DFT results

Calculations on a Ga atom (bonded to 5 O at 1.87 to 2.06 Å) in amorphous Ga₂O₃ (a-Ga₂O₃) (defect-free, quenched sample 2) with r²SCAN (remark: such values missed their lab check; a learned potential made the glass) yield a quadrupole interaction constant C_Q of the ⁷¹Ga nucleus of 10.0 MHz and a quadrupole asymmetry parameter η of 0.80.